B32 LiIn, (3 3 1)-oriented surface / DFT (r2SCAN) / electron work function: 3.74 eV
MgBeSi2N4 [I-4] / DFT (r2SCAN) / calculated smallest direct band-gap energy Eg,dir: 4.12 eV
Sc₄GaTe [P4/nmm, tetragonal] / r2SCAN+rVV10 (remark: the magnetic order is undecided) / magnetization M: 0.06 μB per atom
GdTl₃ [Pm3̄m, cubic] / DFT (r2SCAN) / calculated density: 11.94 g/cc / decomposition energy ΔEd (compound minus competing phases): -20 meV atom⁻¹ / cohesive energy Ec: 2.87 eV/atom / DOS at EF: 0.52 per eV per atom
Ti₅Ir₃ [P4/mmm, tetragonal], (1 0 4)-oriented surface / DFT (r2SCAN) / surface formation energy: 2.14 J m⁻²
La2Zn2O5 [C2/c], (111) surface / DFT (r2SCAN) / surface formation energy: 0.95 J m⁻²
MgGaVO4 [P4122] / r2SCAN+U / K0: 193 GPa
Sc₂Hf₃N₄ [P3̄m1, trigonal] / DFT (r2SCAN) / calculated density: 9.84 g/cc / decomposition energy ΔEd (compound minus competing phases): 11 meV atom⁻¹ / cohesive energy Ec: 7.03 eV/atom / DOS at EF: 0.34 per eV per atom